DFT results

Formula & Case & Theory & Remark & Result \\
\hline
gaseous RuH2(PF3)3 & name: dihydridotris(trifluorophosphine)ruthenium & ωB97M-V//ωB97X-D3(BJ) & - & fraction of the relaxed anion's excess-electron orbital outside the occupied free-atom shells 9 %; root-mean-square (RMS) radius of the orbital occupied by the extra electron in the geometry-optimized anion 1.8 Å \\
(110) face of silicon whose topmost atoms each carry a single hydrogen atom & Si atom (in C3H9Si; bonded to 3 C, and to Si of the surface) of the adsorbed product of the step Si-H* + SiMe3(NMe2) → Si-SiMe3* + HNMe2, adsorption density 0.80 nm⁻² & r2SCAN on r2SCAN+rVV10 geometries & the product may have lower forms & initial-state Bader charge of Si (no core hole) 2.26 e; Bader atomic charge q(Si) in the core-hole final state, hole charge counted 1.03 e; increase in the adsorbate's Bader electron population with the core hole (an overestimate of the charge transfer) 0.91 \\
free-standing wurtzite (P6_3mc) AlN(11-20) slab with 10 cation layers & surface loading of 1 NH$_{3}$ for every 27 Å² of each face & one-shot HSE06 on r2SCAN+rVV10 orbitals and geometries & not checked against measurements; sensitive to the arrangement of H; the k-mesh can miss a band edge & electron affinity E$_{vac}$ − E$_{C}$ (bulk E$_{C}$, avg. of both faces) 0.91 eV \\
InP(110) + 1.4 F/nm² (adsorbed on the bare surface) & reaction F(g) → F(surface), simulation cell with a 1.47 nm² cross-section parallel to the surface & RPBE//r2SCAN+rVV10 & r2SCAN+rVV10 missed its lab check on metals & average ΔE of reaction over the coverage range from zero to the present coverage -3.78 eV \\